Calculated properties

Mg₂CrN₃ (Cmc2₁), neutral missing N atom (VN), N-rich by r²SCAN+rVV10 → formation energy E_f 2.4 eV
GeSiS4 (I-4) by r2SCAN meta-GGA → bulk modulus B 27 GPa
Li₇TaO₆ (R3) by HSE06 hybrid DFT → formation enthalpy -2.3 eV per atom
Ag₃Hg₂In₃Te₈ (P-4) by HSE06 hybrid DFT → theoretical minimum vertical gap between the valence and conduction bands 0.65 eV
LaNi₅As₃ (Cmcm), H interstitial (Hᵢ) by r2SCAN meta-GGA → ΔM_tot of the cell on adding one H atom 0.00 Bohr magnetons
DyTl (Pm-3m), compare: structure by LDA against the same structure relaxed again → total energy in the local density approximation minus that of the lower structure in the attempt's report -32 meV/atom
InGaSe₃ (P6₁) by HSE06 hybrid DFT → formation enthalpy -0.7 eV per atom
Cu₂₃Ag₁₇ (P1) by r2SCAN meta-GGA → ρ 9.75 g/cc, decomposition energy (negative if stable) 115 meV/atom, atomisation energy per atom 3.34 eV per atom, DOS at the Fermi level 0.28 per eV per atom
Sr₃MgSn₃ (C2/m) by r2SCAN meta-GGA → cell volume per atom 33 Å³ per atom
Cr₃Ni (Cmmm) by r2SCAN meta-GGA → cell volume per atom 12 Å³ per atom
Sr2CdAs2 (Cmc21) by r2SCAN meta-GGA → bulk modulus B 43 GPa
SrMg₂Cd₉ (I4₁/amd) by r2SCAN meta-GGA → lowest formation energy of an A_B + B_A antisite defect pair -0.08 eV